## ZrTiRu2N4 (space group Pmmm)
HSE06 hybrid DFT results
magnetic moment: 0.07 μB/atom

## Cu6SiO8 (space group F-43m)
HSE06 hybrid DFT results
magnetic moment: 0.40 μB/atom

## MnInGaTe4 (space group I-4)
r2SCAN meta-GGA results
remark: not the ground state
magnetic moment: 0.71 μB/atom

## Cr3WSb8 (space group P422), -1.2% biaxial strain in the (110) plane
optPBE-vdW results
magnetic moment: 0.62 μB/atom

## LaCoSb2 (space group P4/nmm)
mBEEF results
magnetic moment: 0.34 μB/atom

## Na2Fe2OS2 (space group I4/mmm)
DFT-LDA results
magnetic moment: 1.02 μB/atom

## antiperovskite Mn3AgN (space group Pm-3m)
AM05 results
remark: not the ground state
magnetic moment: 1.99 μB/atom

## V3Al (space group Pm-3n)
DFT-LDA results
remark: doubtful
magnetic moment: 0.18 μB/atom

## MnPtNi4 (space group P2/m)
r2SCAN meta-GGA results
magnetic moment: 1.17 μB/atom

## Sc2CoIn (space group P4/mmm)
HSE06 hybrid DFT results
magnetic moment: 0.28 μB/atom

## Cu3Au-type VPt3, +3% uniaxial strain along [001]
r2SCAN+SOC results
magnetic moment: 0.35 μB/atom
experimental value: unstrained VPt3 (Cu3Au type, Pm-3m): saturation moment per atom 0.0253 μB (atomically ordered)

## TiN (space group P-6m2)
r2SCAN+rVV10 results
magnetic moment: 0.38 μB/atom